DFT results

compound, case, method, remark, result
"OH-terminated SiO2(101) (α-cristobalite, single silanols, 4.9 OH nm⁻²)", "etch step (*CH2)(*O)2SiF + HF(g) + NH3(g) → (*CH2)(*O)SiF2 + *OH + NH3(g) (HF breaking the Si-O back bond, with NH3 as the proton's relay; CH2 in place of one of the site's O neighbours), 1.63 nm² supercell", HSE06-D3(BJ)//r²SCAN+rVV10 with a CCSD(T) cluster correction, "not checked against measurements; a lower adsorbed state, with the proton already passed, may exist", simultaneous adsorption energy of both reactant molecules (below zero when bound) -1.30 eV
"Si(111) with a full layer of H, one on each top Si atom", "etch step (*Si)GeF3 + HF(g) + H2O(g) → *SiH + GeF4(g) + H2O(g) (HF breaking the last Ge-Si back bond, with H2O as the proton's relay), surface unit cell of 1.15 nm²", ωB97M-V//r²SCAN+rVV10 with a CCSD(T) cluster correction, not checked against measurements, "joint adsorption energy of both molecules prior to reaction, with negative values for bound states -0.86 eV; E_rxn, isolated reactants to isolated products 0.29 eV; ΔE_rxn (separated reactants → adsorbed products, before desorption) -0.29 eV; combined desorption energy of the two gas-phase products 0.58 eV"